{"compound": "CsLaTeBr2", "space_group": "Cmcm", "method": "r2SCAN+rVV10", "distance to the next valence band [eV]": 0.00}
{"compound": "LiSrLaF6", "space_group": "P3", "method": "DFT-HSE06", "calculated band gap [eV]": 9.73}
{"compound": "KCuNpS3", "space_group": "Cmcm", "method": "DFT-r2SCAN", "sizes of spin moments (with spin-orbit coupling, Np) [μB]": 2.83, "net spin moment (with spin-orbit coupling) [μB per formula unit]": 2.88}
{"compound": "Cs3SmU2S6", "space_group": "C2/m", "method": "r2SCAN+rVV10", "volume [Å³ per atom]": 30.2}
{"compound": "Ca4ZrTi3Si4O20", "space_group": "P-1", "method": "r2SCAN shifted to the HSE06 gap", "refractive index at 589 nm (at 48° from b)": 1.88, "refractive index at 589 nm (at 27° from a)": 1.90, "refractive index at 589 nm (at 25° from c)": 2.04}
{"compound": "Sr2Pd4Zn3In", "space_group": "P-4m2", "method": "DFT-r2SCAN", "states at the Fermi level [per eV per atom]": 0.38}
{"compound": "epsilon-bismuth(III) oxide", "experimental value": "Bi2O3 (P21/c): band gap 2.9 eV", "method": "DFT-HSE06", "calculated band gap [eV]": 3.27}
{"compound": "GdPtCrO6", "space_group": "P-31c", "method": "DFT-r2SCAN", "volume [Å³ per atom]": 12.2}
{"compound": "Ca3PbTe4", "space_group": "Cmmm", "method": "r2SCAN shifted to the HSE06 gap+SOC", "refractive index at 589 nm (along a)": 3.19, "refractive index at 589 nm (along b)": 3.13, "refractive index at 589 nm (along c)": 3.30}
{"compound": "PbSn2GeTe4", "space_group": "P2/m", "method": "r2SCAN+rVV10", "volume [Å³ per atom]": 31.0}
{"compound": "Li3ScBr4Cl2", "space_group": "C2", "method": "DFT-r2SCAN", "hole mass (along [101]) [m_e]": 0.95, "hole mass (along b) [m_e]": 3.6, "hole mass (along [10−1]) [m_e]": 6.4}
{"compound": "CrV(PO4)2", "space_group": "P1", "method": "r2SCAN+U", "hole mass (at 14° from [01−1]) [m_e]": 13, "hole mass (at 16° from [1−10]) [m_e]": 32}